Relaxed structures from a DFT study of K on Al's site in GaAl7N8 (Cm)

They can include metastable forms and reference structures, such as a clean host or a free molecule. Learned potentials proposed many of the starting structures, and made any amorphous part.

A periodic cell (Al27Ga4KN32, charge +2), relaxed in r2SCAN with forces of up to 0.74 eV/Å left:
64
Lattice="-5.0094 -6.2314 -5.3961 5.0094 -6.2314 5.3961 -5.0098 -6.2314 5.3975" pbc="T T T"
Al -4.979 -7.883 -2.582
N -4.365 -9.449 -1.819
Al -2.482 -9.369 -1.786
Al -2.467 -6.27 -1.757
Al -2.193 -3.191 -1.829
N -4.271 -6.493 -1.64
N -2 -12.461 0.003
N -6.982 -12.449 0.037
N -1.863 -9.371 0.043
N -6.957 -9.285 0.009
Ga -5.011 -9.297 -0.03
Al -4.979 -6.262 -0.007
Ga -0.064 -6.117 -0.025
N -1.949 -3.112 0.03
N -1.964 -6.222 0.066
Al -0.034 -3.138 0.076
N -4.558 -10.952 0.82
Al -2.695 -10.869 0.859
Al -2.508 -7.791 0.924
N 0.613 -7.612 0.85
Al -2.517 -4.679 0.935
Al -7.136 -10.858 1.032
N -4.379 -7.787 0.957
N 0.613 -4.609 0.956
N 0.574 -1.575 0.974
N 1.152 -9.956 1.501
K -0.351 -11.539 2.066
Al -0.033 -7.721 2.567
N -6.899 -14.076 2.7
Al -5.038 -14.04 2.742
N -1.89 -14.016 2.721
Al -4.714 -10.937 2.738
N -2.567 -10.888 2.702
N 1.056 -9.391 2.665
Al -5.018 -7.797 2.655
N -1.889 -7.813 2.731
N -1.91 -4.672 2.729
Al -0.018 -4.712 2.718
N -6.662 -10.998 2.8
N -4.371 -6.236 3.533
N -4.415 -15.609 3.64
Al -2.511 -15.578 3.612
N -4.433 -12.569 3.612
Al -2.613 -9.317 3.613
N 0.56 -6.302 3.598
Al -2.477 -6.227 3.617
Al 2.442 -6.242 3.571
Al -2.585 -12.495 3.652
N -4.52 -9.242 3.698
Ga -5.189 -6.655 5.117
Al -4.995 -15.357 5.395
N -1.879 -12.423 5.399
N -1.979 -9.332 5.396
Al -0.064 -6.278 5.371
Ga -0.136 -9.38 5.702
Al -2.502 -13.94 6.289
Al -2.522 -10.922 6.315
Al -2.541 -7.76 6.346
N 0.59 -7.774 6.319
Al 2.473 -7.81 6.345
N 0.601 -10.949 6.354
N -1.888 -13.991 8.096
N -1.908 -10.93 8.112
Al -0.027 -10.915 8.149

A periodic cell (Al27Ga4KN32, charge +2, atomic moments summing to 1.4 μB), relaxed in r2SCAN with forces of up to 0.17 eV/Å left:
64
Lattice="-5.0094 -6.2314 -5.3961 5.0094 -6.2314 5.3961 -5.0098 -6.2314 5.3975" pbc="T T T"
Al -5.015 -7.981 -2.647
Al -2.319 -3.159 -1.87
N -4.345 -9.463 -1.826
Al -7.518 -9.352 -1.784
Al -2.463 -9.376 -1.784
Al -2.339 -6.267 -1.776
N -4.199 -6.656 -1.556
N -6.988 -12.427 0.032
N -1.969 -12.44 0.013
N -1.865 -9.354 0.034
N -6.929 -9.285 -0.016
Ga -5.011 -9.327 -0.028
Al 0.025 -9.163 0.042
Ga -0.049 -6.117 -0.014
N -1.959 -3.095 -0.001
Al -0.047 -3.121 0.032
Al -5.016 -6.27 0.089
N -1.963 -6.215 0.051
N -4.513 -10.951 0.82
Al -2.652 -10.862 0.871
N -4.366 -7.791 0.947
Al -2.488 -7.788 0.926
N 0.613 -7.609 0.852
Al -2.509 -4.66 0.915
N 0.613 -4.585 0.939
Al -7.27 -10.822 1.016
N 0.585 -1.561 0.969
N 1.049 -10.003 1.487
K -0.314 -11.565 2.391
Al -0.012 -7.768 2.586
N -6.89 -14.077 2.689
Al -5.025 -14.062 2.725
N -1.895 -14.009 2.714
Al -4.749 -10.912 2.713
N -2.555 -10.89 2.706
Al -5.017 -7.792 2.668
N -1.89 -7.799 2.722
N -1.903 -4.664 2.708
Al -0.008 -4.733 2.707
N -6.702 -10.965 2.77
N 0.919 -9.427 2.773
N -4.364 -6.222 3.535
N -4.41 -15.607 3.648
N -4.476 -12.554 3.59
Al -2.634 -12.495 3.642
Al -2.602 -9.31 3.601
N 0.572 -6.305 3.598
Al -2.469 -6.221 3.604
Al 2.46 -6.239 3.567
N -4.498 -9.243 3.676
Ga -5.146 -6.553 5.17
N -1.885 -12.427 5.378
N -1.971 -9.324 5.387
Al -0.065 -6.253 5.371
Ga -0.109 -9.371 5.608
Al -2.515 -13.973 6.293
Al -2.518 -10.907 6.303
N 0.604 -10.94 6.333
Al -2.522 -7.755 6.327
N 0.591 -7.77 6.303
Al 2.476 -7.795 6.324
N -1.872 -13.978 8.083
N -1.899 -10.925 8.098
Al -0.019 -10.901 8.141

A periodic cell (Al27Ga4KN32, charge -1, atomic moments summing to 0.7 μB), relaxed in r2SCAN with forces of up to 0.14 eV/Å left:
64
Lattice="-5.0094 -6.2314 -5.3961 5.0094 -6.2314 5.3961 -5.0098 -6.2314 5.3975" pbc="T T T"
Al -4.99 -7.829 -2.681
N -4.374 -9.409 -1.87
Al -2.49 -9.351 -1.826
Al -2.471 -6.277 -1.788
Al -2.333 -3.081 -1.779
N -4.266 -6.573 -1.616
N -1.903 -9.355 -0.024
N -6.941 -9.316 -0.032
Ga -5.012 -9.334 -0.044
Al -4.985 -6.305 0.025
N -1.932 -6.237 0.035
Ga -0.009 -6.242 0.018
Al 0.008 -3.109 0.04
N -1.872 -3.116 0.05
N -4.47 -10.937 0.845
Al -7.477 -10.909 0.857
Al -2.576 -10.902 0.873
Al -2.499 -7.814 0.895
N 0.621 -7.845 0.921
Al -2.501 -4.676 0.9
N 0.638 -4.65 0.914
N 0.62 -1.583 0.925
N -4.377 -7.813 0.967
N -6.885 -14.046 2.666
Al -5.02 -14.02 2.692
N -1.89 -14.016 2.698
N -6.91 -10.909 2.704
Al -4.879 -10.914 2.69
N -2.396 -10.9 2.687
Al -5.01 -7.784 2.698
N -1.889 -7.814 2.698
Al -0.008 -7.7 2.671
N -1.904 -4.677 2.695
Al -0.007 -4.672 2.675
K 0.008 -10.8 2.824
N -4.409 -15.561 3.519
N -4.375 -6.251 3.502
Al -2.517 -15.575 3.579
N -4.455 -12.516 3.599
Al -2.562 -12.478 3.592
N -4.506 -9.305 3.644
Al -2.609 -9.338 3.592
Al -2.498 -6.239 3.589
N 0.607 -6.187 3.572
Al 2.509 -6.224 3.574
N 0.829 -8.913 3.8
Al -4.989 -15.594 5.327
N -1.896 -12.468 5.383
N -1.952 -9.352 5.375
N -1.88 -6.268 5.369
Ga -4.998 -6.218 5.364
Al -0.003 -6.236 5.364
N 3.051 -6.228 5.375
Ga -0.009 -9.3 5.482
N -4.257 -17.101 5.971
Al -2.494 -14.023 6.289
Al -2.481 -10.92 6.288
N 0.613 -10.944 6.285
Al -2.504 -7.783 6.293
Al 2.526 -7.774 6.306
N 0.637 -7.707 6.344
N -1.871 -13.986 8.069
N -1.877 -10.911 8.08
Al 0.019 -10.914 8.083

A periodic cell (Al27Ga4KN32, charge +1, atomic moments summing to 0.7 μB), relaxed in r2SCAN with forces of up to 0.26 eV/Å left:
64
Lattice="-5.0094 -6.2314 -5.3961 5.0094 -6.2314 5.3961 -5.0098 -6.2314 5.3975" pbc="T T T"
Al -5.007 -7.866 -2.7
N -4.363 -9.393 -1.842
Al -7.514 -9.349 -1.814
Al -2.476 -9.35 -1.827
Al -2.443 -6.276 -1.773
Al -2.401 -3.07 -1.768
N -4.277 -6.588 -1.594
N -6.937 -9.319 -0.023
Ga -5.007 -9.323 -0.024
N -1.9 -9.35 -0.01
N -1.927 -6.235 0.033
Ga -0.001 -6.219 0.033
N -1.878 -3.109 0.042
Al 0.003 -3.118 0.038
Al -5.005 -6.28 0.077
Al -2.588 -10.896 0.809
Al -7.437 -10.907 0.851
N -4.463 -10.932 0.908
Al -2.497 -7.801 0.908
N 0.62 -7.829 0.92
Al -2.498 -4.67 0.904
N 0.634 -4.639 0.928
N 0.618 -1.575 0.924
N -4.375 -7.801 0.962
N -6.88 -14.032 2.683
Al -5.008 -14.011 2.682
N -1.887 -14.009 2.702
N -6.971 -10.908 2.705
Al -5.028 -10.901 2.704
N -2.356 -10.901 2.691
K 0.006 -10.904 2.716
Al -5.012 -7.787 2.696
N -1.889 -7.808 2.703
Al -0.003 -7.707 2.685
N -1.895 -4.668 2.697
Al -0.002 -4.671 2.692
N -4.398 -15.552 3.535
N -4.366 -6.245 3.505
N -4.447 -12.464 3.579
Al -2.569 -12.533 3.638
N -4.488 -9.336 3.624
Al -2.605 -9.273 3.632
Al -2.481 -6.226 3.587
N 0.61 -6.186 3.591
Al 2.507 -6.219 3.568
N 0.775 -8.977 3.768
Al -5.009 -15.527 5.312
Ga -5.018 -6.266 5.324
N -1.898 -12.462 5.393
N -1.956 -9.344 5.386
N -1.877 -6.256 5.377
Al 0.006 -6.244 5.377
N 3.052 -6.222 5.381
Ga -0.009 -9.308 5.464
N -4.258 -17.099 5.902
Al -2.495 -14.025 6.304
Al -2.49 -10.906 6.3
N 0.615 -10.937 6.295
Al -2.497 -7.775 6.304
Al 2.515 -7.779 6.304
N 0.636 -7.716 6.341
N -1.874 -13.993 8.081
N -1.874 -10.905 8.085
Al 0.019 -10.902 8.086

A periodic cell (Al27Ga4KN32, charge +1, atomic moments summing to 0.7 μB), relaxed in r2SCAN with forces of up to 0.19 eV/Å left:
64
Lattice="-5.0094 -6.2314 -5.3961 5.0094 -6.2314 5.3961 -5.0098 -6.2314 5.3975" pbc="T T T"
Al -5.036 -7.879 -2.714
N -4.371 -9.378 -1.849
Al -2.484 -9.358 -1.818
Al -2.377 -6.274 -1.775
Al -2.342 -3.068 -1.769
N -4.254 -6.6 -1.582
N -1.91 -9.352 -0.007
N -6.942 -9.313 -0.026
Ga -5.011 -9.333 -0.028
N -1.933 -6.234 0.041
Ga -0.003 -6.225 0.033
N -1.876 -3.108 0.048
Al 0.006 -3.111 0.034
Al -5.036 -6.27 0.1
Al -7.368 -10.908 0.85
N -4.485 -10.935 0.871
Al -2.592 -10.898 0.886
N -4.38 -7.792 0.947
Al -2.497 -7.804 0.914
N 0.612 -7.846 0.932
Al -2.499 -4.666 0.91
N 0.626 -4.639 0.928
N 0.613 -1.561 0.931
N -6.889 -14.044 2.681
Al -5.015 -14.019 2.686
N -1.901 -14.003 2.705
N -6.946 -10.906 2.704
Al -4.924 -10.904 2.704
N -2.329 -10.897 2.695
K 0.08 -10.903 2.699
Al -5.011 -7.783 2.697
N -1.9 -7.806 2.706
Al -0.026 -7.696 2.679
N -1.901 -4.666 2.703
Al -0.007 -4.669 2.691
N -4.407 -15.566 3.543
N -4.373 -6.235 3.512
Al -2.511 -15.569 3.582
N -4.47 -12.502 3.598
Al -2.577 -12.465 3.602
N -4.502 -9.306 3.636
Al -2.598 -9.336 3.599
Al -2.486 -6.232 3.587
N 0.602 -6.194 3.581
Al 2.5 -6.216 3.574
N 0.796 -8.97 3.778
Al -5.034 -15.51 5.305
Ga -5.046 -6.285 5.315
N -1.913 -12.46 5.392
N -1.97 -9.344 5.387
N -1.88 -6.262 5.374
Al 0.004 -6.241 5.369
N 3.041 -6.22 5.385
Ga -0.036 -9.314 5.477
N -4.228 -17.103 5.877
Al -2.502 -14.02 6.299
Al -2.499 -10.906 6.299
N 0.611 -10.934 6.294
Al -2.502 -7.779 6.297
Al 2.51 -7.777 6.308
N 0.627 -7.724 6.333
N -1.876 -13.983 8.077
N -1.883 -10.907 8.086
Al 0.007 -10.902 8.085

A periodic cell (Al55Ga8KN64, charge -2), relaxed in r2SCAN:
128
Lattice="-10.0192 -6.2314 0.0014 10.0192 -6.2314 -0.0014 -0.0004 -6.2314 10.7936" pbc="T T T"
Al 0.008 -9.353 -0.001
Al -5 -6.231 0.006
Ga 10.003 -6.231 0.01
Al 0.008 -3.109 -0.001
Al -2.546 -10.886 0.881
N 0.609 -10.877 0.927
Al 2.523 -10.865 0.883
Al -7.497 -7.83 0.884
N -4.348 -7.754 0.89
Al -2.478 -7.791 0.895
N 0.621 -7.827 0.924
Al 2.529 -7.791 0.912
N 5.589 -7.761 0.901
Al 7.473 -7.808 0.88
N -4.347 -4.709 0.889
Al -2.478 -4.672 0.895
Al 2.529 -4.672 0.912
N 5.589 -4.701 0.901
N 0.621 -4.636 0.925
N 0.609 -1.585 0.927
N 3.255 -10.573 2.494
N -6.765 -8.121 2.495
N -1.983 -10.817 2.641
N 8.036 -7.878 2.64
Al -4.979 -10.918 2.714
Al -0.102 -10.873 2.682
Al 5.019 -10.867 2.668
Al -5.001 -7.827 2.67
N -1.894 -7.779 2.7
Al 0.005 -7.79 2.704
Al 5.04 -7.777 2.712
Al 9.917 -7.821 2.68
N 3.128 -7.723 2.704
N -1.894 -4.684 2.7
Al 0.005 -4.673 2.704
N 3.128 -4.741 2.704
N -4.414 -6.232 3.549
Al -2.285 -12.463 3.592
N -0.06 -12.463 3.603
K 2.353 -12.462 3.584
Al -7.467 -9.39 3.558
N -4.398 -9.355 3.623
N 0.628 -9.353 3.55
Al 7.488 -9.366 3.595
Al -2.531 -9.328 3.596
Al 2.552 -9.304 3.556
N 5.622 -9.339 3.621
Al -2.517 -6.232 3.592
N 0.593 -6.231 3.601
Al 2.502 -6.232 3.602
N 5.717 -6.232 3.556
N 0.628 -3.11 3.551
Al -0.109 -12.463 5.436
Ga 5.007 -12.463 5.422
N -1.945 -9.354 5.395
Ga 0.008 -9.359 5.385
Al 5.002 -9.36 5.395
Ga -10.011 -9.335 5.387
N -6.926 -9.345 5.399
Al -5.017 -9.334 5.396
N 3.093 -9.35 5.397
N 8.074 -9.341 5.394
N -1.902 -6.232 5.395
Al 0.002 -6.231 5.393
N 3.061 -6.232 5.398
Ga 5.039 -6.231 5.366
N -2 -12.463 5.497
N 3.189 -12.463 5.781
Al -2.543 -14.032 6.321
N 0.607 -13.981 6.318
Al -7.506 -10.903 6.296
N -4.427 -10.861 6.329
Al -2.543 -10.894 6.321
N 0.607 -10.945 6.317
N 5.658 -10.851 6.329
Al 7.525 -10.901 6.299
N -4.361 -7.843 6.33
Al -2.494 -7.794 6.3
N 0.613 -7.755 6.317
Al 2.514 -7.792 6.295
N 5.592 -7.833 6.327
N 0.613 -4.707 6.317
Al 2.519 -14.021 6.352
Al 2.519 -10.905 6.352
N 3.104 -14.061 8.145
N -1.906 -14.024 8.105
Al -0.006 -14.021 8.093
N -6.922 -10.91 8.095
Al -5.023 -10.901 8.101
N -1.906 -10.903 8.105
Al -0.006 -10.905 8.092
N 3.104 -10.865 8.145
Al 4.996 -10.899 8.086
N 8.122 -10.913 8.096
Al -5.023 -7.795 8.087
N -1.897 -7.782 8.098
Al -0.003 -7.784 8.094
N 3.097 -7.785 8.094
Al 4.997 -7.793 8.1
Al -0.003 -4.679 8.094
N 0.624 -12.463 8.945
Al -2.496 -15.581 8.991
N 0.577 -15.584 8.986
Al 2.479 -15.588 8.979
Al -7.505 -12.463 8.999
N -4.422 -12.463 8.988
Al -2.517 -12.463 8.989
Al 2.529 -12.463 8.981
N 5.589 -12.463 8.983
Al 7.492 -12.463 8.982
N -4.386 -9.348 8.954
Al -2.496 -9.345 8.992
N 0.577 -9.342 8.986
Al 2.479 -9.338 8.978
N 5.633 -9.347 8.953
N 0.616 -6.232 8.96
N 3.034 -15.556 10.733
N 3.034 -9.37 10.733
N -1.896 -15.579 10.778
N -6.913 -12.463 10.79
N -1.928 -12.463 10.78
Ga 0.021 -12.463 10.788
N 3.091 -12.463 10.787
Al 4.987 -12.463 10.783
N 8.039 -12.463 10.786
Ga -5.041 -9.363 10.79
N -1.896 -9.347 10.779
Ga 4.979 -9.331 10.789

A periodic cell (Al27Ga4KN32, charge -1, net moment 1 μB), relaxed in HSE06 with forces of up to 0.12 eV/Å left:
64
Lattice="-5.0094 -6.2314 -5.3961 5.0094 -6.2314 5.3961 -5.0098 -6.2314 5.3975" pbc="T T T"
Al -5.089 -7.816 -2.706
K -2.554 -6.104 -1.907
Al -2.459 -9.37 -1.831
N -4.372 -9.332 -1.841
N -4.978 -6.233 -1.79
N -6.917 -12.465 0.022
N -6.945 -9.293 -0.035
Ga -4.996 -9.327 -0.017
N -1.897 -9.339 -0.006
Al 0.001 -9.344 0.006
Ga 0.016 -6.234 0.022
N -1.899 -3.137 -0.003
Al 0.012 -3.122 0.012
N -1.833 -6.235 0.341
Al -7.517 -10.856 0.793
N -4.372 -10.933 0.861
Al -2.502 -10.895 0.853
N 0.62 -10.885 0.938
N 0.624 -7.852 0.944
N -4.397 -7.758 0.934
N 0.623 -4.619 0.943
N 0.618 -1.589 0.931
Al -2.483 -7.791 0.956
Al -2.485 -4.685 0.976
N -6.755 -14.329 2.514
N -6.701 -10.49 2.453
N -1.973 -14.086 2.648
N -1.998 -10.848 2.642
Al -4.967 -14.056 2.678
Al -4.836 -10.881 2.675
Al -0.111 -10.887 2.69
Al -4.998 -7.781 2.713
Al -0.004 -7.803 2.705
Al 0.003 -4.664 2.71
N -1.888 -7.817 2.762
N -1.887 -4.651 2.774
N -4.395 -15.608 3.629
Al -2.528 -15.575 3.593
N -4.371 -12.466 3.556
Al -2.316 -12.473 3.603
N 0.634 -9.378 3.558
N -4.396 -9.318 3.62
Al -2.521 -9.344 3.599
Al 2.513 -9.254 3.618
N -4.371 -6.231 3.57
Al -2.475 -6.238 3.599
N 0.585 -6.24 3.593
Al 2.488 -6.228 3.606
N -1.945 -9.406 5.35
Al -0.076 -12.465 5.436
Ga -0.01 -9.367 5.402
Ga -4.996 -6.244 5.402
Al 0.002 -6.239 5.394
N 3.075 -6.241 5.393
N -1.977 -12.466 5.482
Al -2.519 -14.019 6.329
Al -2.514 -10.904 6.336
N 0.612 -10.942 6.334
Al -2.477 -7.857 6.28
N 0.634 -7.766 6.266
Al 2.498 -7.803 6.275
N -1.888 -13.978 8.115
N -1.896 -10.966 8.121
Al -0.005 -10.905 8.114

A periodic cell (Al27Ga4KN32, charge -2), relaxed in HSE06:
64
Lattice="-5.0094 -6.2314 -5.3961 5.0094 -6.2314 5.3961 -5.0098 -6.2314 5.3975" pbc="T T T"
Al -5.106 -7.815 -2.714
Al -2.45 -9.369 -1.839
N -4.368 -9.322 -1.845
K -2.632 -6.23 -1.811
Al -2.45 -3.091 -1.839
N -6.95 -9.284 -0.053
Ga -9.994 -12.461 0.003
N -6.916 -12.461 0.01
Ga -5.01 -9.331 -0.011
N -1.896 -9.329 -0.01
N -1.895 -3.131 -0.01
N -1.793 -6.23 0.397
N -4.371 -10.933 0.858
Al -2.51 -10.888 0.857
N 0.625 -10.877 0.931
Al -7.473 -10.845 0.877
N 0.632 -7.856 0.945
N -4.391 -7.751 0.93
N 0.633 -4.604 0.945
N 0.625 -1.583 0.931
Al -2.47 -7.786 0.972
Al -2.47 -4.673 0.972
N -6.731 -14.348 2.492
N -6.731 -10.575 2.492
N -1.983 -14.09 2.63
N -1.983 -10.833 2.63
Al -4.955 -14.045 2.671
Al -4.955 -10.879 2.671
Al -0.097 -10.876 2.682
Al -5.012 -7.788 2.712
Al 0 -7.8 2.705
Al 0 -4.66 2.705
N -1.889 -7.822 2.775
N -1.889 -4.638 2.775
N -4.398 -15.607 3.621
Al -2.533 -15.569 3.595
N -4.346 -12.462 3.551
Al -2.301 -12.461 3.593
N -0.04 -12.461 3.607
Al -2.533 -9.353 3.595
N 0.641 -9.369 3.551
N -4.398 -9.316 3.621
N -4.368 -6.23 3.56
Al -2.471 -6.23 3.6
N 0.585 -6.23 3.59
Al 2.489 -6.23 3.606
N -1.941 -9.407 5.343
Al -4.999 -15.576 5.401
Ga -4.972 -12.461 5.41
Al -0.099 -12.461 5.443
Ga -0.001 -9.361 5.385
Al -4.999 -9.347 5.401
Al -0.004 -6.23 5.391
N 3.081 -6.23 5.393
N -1.989 -12.462 5.492
Al -2.511 -14.028 6.34
Al -2.51 -10.895 6.339
N 0.619 -10.941 6.326
Al -2.464 -7.846 6.273
N 0.639 -7.758 6.254
Al 2.5 -7.803 6.254
N -1.894 -13.959 8.125
N -1.894 -10.964 8.125
Al -0.003 -10.903 8.108

A periodic cell (Al27Ga4KN32, charge -1, net moment 1 μB), relaxed in HSE06 with forces of up to 0.19 eV/Å left:
64
Lattice="-5.0094 -6.2314 -5.3961 5.0094 -6.2314 5.3961 -5.0098 -6.2314 5.3975" pbc="T T T"
Al -5.094 -7.811 -2.729
Al -2.461 -9.368 -1.854
N -4.375 -9.325 -1.853
Al -2.457 -3.09 -1.854
N -5.003 -6.231 -1.803
K -2.577 -6.232 -1.63
N -6.958 -9.3 -0.058
N -6.916 -12.46 0.005
Ga -5.02 -9.338 -0.024
N -1.901 -9.325 -0.025
N -1.897 -3.134 -0.025
N -1.749 -6.23 0.516
Al -7.485 -10.863 0.884
N -4.376 -10.931 0.856
Al -2.512 -10.897 0.85
N 0.618 -10.875 0.916
N 0.625 -7.855 0.936
N -4.396 -7.742 0.909
N 0.628 -4.607 0.938
N 0.617 -1.586 0.914
Al -2.513 -7.877 1.002
Al -2.51 -4.581 1.004
N -6.766 -14.301 2.514
N -6.765 -10.623 2.515
N -1.977 -14.089 2.624
N -1.976 -10.831 2.622
Al -4.973 -14.05 2.655
Al -4.972 -10.875 2.659
Al -0.084 -10.881 2.67
Al -5.017 -7.784 2.705
Al 0.014 -7.803 2.709
Al 0.012 -4.66 2.709
N -1.883 -7.803 2.754
N -1.885 -4.66 2.758
N -4.363 -12.464 3.539
N 0.639 -9.367 3.543
N -4.374 -6.228 3.548
N -4.402 -15.606 3.604
Al -2.534 -15.568 3.587
Al -2.299 -12.459 3.57
Al -2.532 -9.354 3.59
N -4.399 -9.316 3.602
Al -2.484 -6.233 3.618
N 0.587 -6.231 3.584
Al 2.49 -6.23 3.593
N -1.945 -9.391 5.341
Al -5 -15.585 5.386
Ga -4.854 -12.461 5.398
Al -0.126 -12.46 5.423
Ga -0.008 -9.354 5.372
Al -4.996 -9.341 5.385
Ga -4.993 -6.23 5.391
Al -0.007 -6.23 5.385
N 3.075 -6.23 5.378
N -2.008 -12.463 5.471
N 0.635 -7.76 6.25
Al 2.499 -7.796 6.246
Al -2.507 -14.039 6.328
Al -2.504 -10.884 6.326
N 0.618 -10.95 6.307
Al -2.475 -7.828 6.279
N -1.895 -13.964 8.106
N -1.897 -10.958 8.108
Al -0.01 -10.906 8.1

A periodic cell (Al27Ga4KN32, net moment 2 μB), relaxed in HSE06:
64
Lattice="-5.0094 -6.2314 -5.3961 5.0094 -6.2314 5.3961 -5.0098 -6.2314 5.3975" pbc="T T T"
Al -5.085 -7.795 -2.708
Al -2.493 -9.405 -1.812
N -4.382 -9.328 -1.846
N -4.88 -6.23 -1.794
K -2.444 -6.231 -1.739
N -6.919 -12.461 0.014
N -6.956 -9.303 -0.041
Ga -5.018 -9.335 -0.018
N -1.903 -9.328 -0.013
N -1.903 -3.132 -0.014
N -1.779 -6.23 0.475
Al -7.515 -10.862 0.844
N -4.376 -10.93 0.865
Al -2.506 -10.903 0.864
N 0.609 -10.875 0.923
N -4.402 -7.751 0.922
N 0.627 -7.85 0.939
N 0.627 -4.61 0.939
N 0.609 -1.585 0.923
Al -2.525 -7.867 0.999
Al -2.525 -4.592 0.999
N -6.754 -14.362 2.494
N -6.754 -10.562 2.495
N -1.977 -14.07 2.646
N -1.977 -10.852 2.646
Al -4.92 -14.061 2.662
Al -4.92 -10.861 2.662
Al -0.076 -10.896 2.688
Al -5.012 -7.778 2.712
Al 0.006 -7.799 2.709
Al 0.006 -4.661 2.709
N -1.888 -7.805 2.754
N -1.888 -4.655 2.754
N -4.398 -15.607 3.611
Al -2.524 -15.57 3.596
N -4.404 -12.461 3.551
Al -2.365 -12.461 3.583
Al -2.524 -9.352 3.596
N 0.627 -9.363 3.55
N -4.398 -9.316 3.611
Al 2.516 -9.286 3.583
N -4.372 -6.23 3.561
Al -2.484 -6.23 3.607
N 0.584 -6.23 3.588
Al 2.484 -6.23 3.599
Al -5.002 -15.58 5.396
Ga -4.874 -12.461 5.424
Al -0.093 -12.461 5.413
N -1.946 -9.389 5.355
Ga -0.008 -9.357 5.378
Al -5.002 -9.343 5.396
Ga -5.002 -6.23 5.395
Al -0.002 -6.23 5.388
N 3.071 -6.23 5.382
N -1.992 -12.462 5.453
Al -2.506 -7.829 6.239
Al -2.505 -14.029 6.325
Al -2.505 -10.894 6.325
N 0.607 -10.94 6.318
N 0.633 -7.762 6.262
Al 2.504 -7.788 6.26
N -1.893 -13.97 8.106
N -1.893 -10.952 8.106
Al -0.002 -10.914 8.108

A periodic cell (Al27Ga4KN32, charge +2, net moment 2 μB), relaxed in HSE06 with forces of up to 0.14 eV/Å left:
64
Lattice="-5.0094 -6.2314 -5.3961 5.0094 -6.2314 5.3961 -5.0098 -6.2314 5.3975" pbc="T T T"
Al -5.107 -7.86 -2.745
Al -2.503 -9.453 -1.781
N -4.377 -9.322 -1.842
N -4.867 -6.23 -1.793
K -2.497 -6.23 -1.788
N -6.909 -12.461 0.025
N -6.945 -9.307 -0.025
Ga -5.009 -9.337 -0.01
N -1.898 -9.33 -0.006
N -1.898 -3.13 -0.007
N -1.806 -6.23 0.45
Al -7.531 -10.868 0.792
N -4.367 -10.928 0.875
Al -2.496 -10.911 0.864
N 0.612 -10.881 0.926
N -4.392 -7.75 0.918
N 0.632 -7.847 0.938
N 0.632 -4.613 0.938
N 0.612 -1.579 0.926
Al -2.518 -7.875 1.009
Al -2.518 -4.584 1.009
N -6.759 -14.379 2.483
N -6.759 -10.544 2.483
Al -4.886 -14.072 2.66
N -1.976 -14.028 2.677
Al -4.886 -10.851 2.66
N -1.976 -10.895 2.677
Al -0.098 -10.831 2.652
Al -4.996 -7.775 2.717
Al 0.014 -7.788 2.711
Al 0.014 -4.672 2.711
N -1.878 -7.811 2.757
N -1.878 -4.649 2.758
N -4.391 -15.603 3.61
Al -2.514 -15.572 3.606
N -4.478 -12.462 3.555
Al -2.518 -12.461 3.589
Al -2.515 -9.351 3.606
N 0.632 -9.37 3.554
N -4.391 -9.32 3.611
Al 2.506 -9.239 3.615
N -4.359 -6.23 3.563
Al -2.47 -6.23 3.606
N 0.6 -6.23 3.591
Al 2.497 -6.23 3.589
Al -4.999 -15.573 5.394
N -1.977 -12.462 5.402
N -1.936 -9.384 5.371
Ga 0.001 -9.354 5.386
Al -4.999 -9.349 5.394
Al 0.013 -6.23 5.387
N 3.072 -6.23 5.377
Ga -4.904 -12.462 5.45
Al -0.099 -12.461 5.493
Al -2.522 -7.823 6.188
Al -2.503 -14.025 6.317
Al -2.503 -10.898 6.317
N 0.617 -10.941 6.314
N 0.642 -7.763 6.271
Al 2.513 -7.78 6.26
N -1.88 -13.98 8.093
N -1.88 -10.943 8.093
Al 0.014 -10.916 8.113
Ga -0.001 -12.461 10.779

A periodic cell (Al27Ga4KN32, charge +1, net moment 1 μB), relaxed in HSE06 with forces of up to 0.14 eV/Å left:
64
Lattice="-5.0094 -6.2314 -5.3961 5.0094 -6.2314 5.3961 -5.0098 -6.2314 5.3975" pbc="T T T"
Al -5.094 -7.794 -2.706
Al -2.514 -9.438 -1.785
N -4.386 -9.324 -1.844
N -4.862 -6.23 -1.794
K -2.435 -6.23 -1.79
N -6.918 -12.461 0.021
N -6.952 -9.308 -0.024
Ga -5.013 -9.33 -0.015
N -1.904 -9.323 -0.011
N -1.904 -3.137 -0.011
N -1.789 -6.23 0.455
Al -7.543 -10.868 0.801
N -4.374 -10.926 0.865
Al -2.502 -10.904 0.866
N 0.601 -10.877 0.925
N -4.404 -7.751 0.923
N 0.625 -7.848 0.939
N 0.625 -4.612 0.939
N 0.601 -1.583 0.925
Al -2.53 -7.864 1.002
Al -2.53 -4.596 1.002
N -6.741 -14.384 2.476
N -6.741 -10.539 2.476
Al -4.859 -14.062 2.663
N -1.987 -14.066 2.656
Al -4.859 -10.86 2.663
N -1.987 -10.857 2.656
Al -0.085 -10.897 2.691
Al -5.005 -7.773 2.713
Al 0.006 -7.797 2.709
Al 0.006 -4.662 2.708
N -1.886 -7.804 2.755
N -1.886 -4.656 2.755
N -4.397 -15.607 3.611
Al -2.519 -15.576 3.602
N -4.424 -12.461 3.555
Al -2.379 -12.461 3.592
N 0.623 -9.368 3.552
N -4.398 -9.316 3.612
Al -2.519 -9.347 3.602
Al 2.495 -9.253 3.611
N -4.372 -6.23 3.566
Al -2.485 -6.23 3.601
N 0.585 -6.23 3.59
Al 2.486 -6.23 3.595
Al -5.005 -15.575 5.397
Ga -4.88 -12.461 5.435
Al -0.089 -12.461 5.416
N -1.943 -9.383 5.372
Ga -0.003 -9.361 5.381
Al -5.005 -9.348 5.398
Al 0.006 -6.23 5.389
N 3.068 -6.23 5.381
N -1.991 -12.461 5.452
Al -2.534 -7.823 6.197
Al -2.509 -14.023 6.325
Al -2.509 -10.9 6.325
N 0.605 -10.94 6.32
N 0.635 -7.766 6.262
Al 2.508 -7.788 6.262
N -1.889 -13.982 8.107
N -1.89 -10.941 8.107
Al 0.004 -10.919 8.109
Ga -0.001 -12.461 10.788
